Simulation summary

formula; symmetry; system; theory; remark; surface energy per unit area [J/m2]
Pd-Ni compound PdNi; C2/m; (001) facet, film 4.3 angstroms in thickness; WC; doubtful: it includes the strain energy of another functional's geometry; 2.22
La-Rh-In compound La2Rh2In; P4/mbm; (100) facet, film 3.8 angstroms in thickness; optB88-vdW; doubtful: it includes the strain energy of another functional's geometry; 1.19